DFT results

According to r2SCAN+rVV10, R-3m RbTbSe2(0001) on P63/mmc MoSe2(0001) has a work of separation of 0.230 J/m², a shortest distance across of 3.46 Å and an interface dipole of -2.08 eV.
At the r2SCAN+rVV10 level, the orthorhombic ZrPtGe(100)/cubic LiZnP(110) interface (remark: this method failed a lab check: work of separation) shows a work of separation of 2.30 J/m².
According to r2SCAN+rVV10, the cubic Bi<sub>12</sub>GeO<sub>20</sub>(100)/monoclinic TaON(100) interface has a work of separation of 1.18 J/m², a shortest distance across of 1.83 Å and an interface dipole of -1.44 eV.
According to r2SCAN+rVV10, the orthorhombic TaVO<sub>5</sub>(100)/hexagonal K<sub>3</sub>As(10-10) interface has a work of separation of 1.16 J/m², a shortest distance across of 2.51 Å and an interface dipole of 4.01 eV.
According to r2SCAN+rVV10, the hexagonal BeO(11-20)/SiO<sub>2</sub>(101) [I-42d] interface has a shortest distance across of 1.52 Å.
According to r2SCAN meta-GGA, the erbium aluminum silicide Er<sub>2</sub>AlSi<sub>3</sub> (space group Pnma) (remark: the crystal is unstable) has an energy given off on taking up solid Mg of 0.55 eV per Mg atom.
According to a dielectric-dependent hybrid with spin–orbit coupling, the interface of PbZrO<sub>3</sub> with KTaO<sub>3</sub>, (001) orientation, at the in-plane lattice constant of Sr<sub>0.5</sub>Pb<sub>0.5</sub>Hf<sub>0.5</sub>Sn<sub>0.5</sub>O<sub>3</sub> has a hole barrier from the first layer into the second of 0.783 eV, a calculated first layer's gap of 3.50 eV and a calculated second layer's gap of 3.59 eV.
At the r2SCAN+rVV10 level, the tetragonal Mo<sub>5</sub>Si<sub>3</sub>(101)/orthorhombic BiVO<sub>4</sub>(010) interface (remark: this method failed a lab check: work of separation) shows a work of separation of 1.75 J/m².
At the r2SCAN+rVV10 with HSE06 band edges level, rhombohedral Ga<sub>2</sub>O<sub>3</sub>(0001) grown on cubic Na<sub>2</sub>Se(111) shows a valence offset (film less substrate) of -0.279 eV and a conduction offset (film less substrate) of 1.41 eV.
According to r2SCAN+rVV10 with HSE06 band edges, a cubic Cu(111)/rhombohedral TlErS<sub>2</sub>(0001) Schottky contact (remark: this method failed a lab check: a barrier's change between two metals on one substrate; 4f levels left out) has an electron barrier of 1.16 eV and a hole barrier of 0.648 eV.
According to r2SCAN+rVV10, the monoclinic ZrMo<sub>2</sub>O<sub>8</sub>(001)/tetragonal CuGaSe<sub>2</sub>(110) interface has a work of separation of 0.459 J/m², a shortest distance across of 1.97 Å and an interface dipole of -0.0727 eV.
According to r2SCAN meta-GGA, the zirconium niobium carbide Zr<sub>5</sub>NbC<sub>3</sub> (space group C2/m) has a density of 6.49 g/cm³, an energy above competing phases of 97 meV/atom, a cohesive energy of 7.06 eV/atom and a states at Fermi level of 0.64 per eV per atom.